At the hybrid DFT (HSE06) level, a neutral B interstitial in Sc4Si3 (I-43d) (28-atom host supercell, Si-rich regime) (remark: doubtful: it includes the strain energy of another functional's geometry) shows a defect formation energy of 1.22 eV.